Within r2SCAN, YPt2Zn4 (P42/mnm) is found to have a field gradient Vzz (Pt) of 30.1 ×10²¹ V/m² and a field gradient's asymmetry (Pt) of 0.02. Within r²SCAN+rVV10 with HSE06 band edges, the cubic Si(100)/tetragonal InGaAs2(001) [zincblende (100)] interface (remark: this method missed its lab check) is found to have a valence offset (film less substrate) of 0.08 eV and a conduction offset (film less substrate) of 0.64 eV.